{"compound": "meisserite (Na5UO2(HSO4)(SO4)3·H2O)", "method": "r²SCAN", "electric field gradient (EFG) Vzz at uranium nuclei [×10²¹ V/m²]": 101, "uranium electric field gradient (EFG) asymmetry parameter": 0.07}
{"compound": "trigonal KNaTcBr6", "space_group": "No. 163", "method": "HSE", "theoretical bandgap [eV]": 2.91}
{"compound": "Nd2CuO4-type La2PdO4", "method": "r²SCAN", "2p orbital population per O atom (occupied states)": 4.8, "DOS-weighted average of E − EF over occupied O 2p states [eV]": -2.36}
{"compound": "monoclinic TlGaCl4", "space_group": "No. 11", "method": "r2SCAN+rVV10", "formation enthalpy [eV/atom]": -1.39}
{"compound": "trigonal SrPaUS6", "space_group": "No. 163", "method": "r2SCAN+rVV10", "formation enthalpy [eV/atom]": -1.82}
{"compound": "monoclinic BaIrIn", "space_group": "No. 12", "system": "Ir-193 Mossbauer data", "method": "r²SCAN", "Ir Mössbauer isomer shift with respect to iridium metal [mm/s]": 1.06}
{"compound": "CeAuZn", "space_group": "Pnma", "method": "r²SCAN", "magnetic moment [μ_B/atom]": 0.00}
{"compound": "monoclinic YTi(PO4)2", "space_group": "No. 5", "method": "r2SCAN+U", "fully spin-polarised energy range at the top of the valence band [eV]": 2.23, "fully spin-polarised energy range at the bottom of the conduction band [eV]": 0.62}
{"compound": "monoclinic CaHfSiO5", "space_group": "No. 15", "method": "r²SCAN", "theoretical direct-gap volume deformation potential aV [eV]": -1.38, "B [GPa]": 111}
{"compound": "Hf2CoIrSb2", "space_group": "Pm", "method": "r²SCAN", "ΔE_hull [meV/atom]": 19, "E_coh [eV/atom]": 5.79, "calculated density [g/cc]": 12.02, "SOC-corrected formation energy [eV/atom]": -0.845}
{"compound": "orthorhombic Li2SrAsH", "space_group": "No. 63", "method": "r²SCAN", "bandgap (r2SCAN, SOC not included) [eV]": 1.64}
{"compound": "monoclinic Na(H3PO4)(H2PO4)", "space_group": "No. 14", "method": "r2SCAN shifted to the HSE06 gap", "direct optical absorption onset E_onset at 1 μm⁻¹ [eV]": 8.36, "theoretical absorption onset energy minus bandgap [eV]": 0.79, "direct optical absorption onset E_onset at 10 μm⁻¹ [eV]": 9.34, "optical absorption coefficient for vertical transitions at a wavelength of 589 nm [per μm]": 0.00, "theoretical maximum power conversion efficiency of a 0.5 μm thick solar cell from direct absorption [%]": 0.0}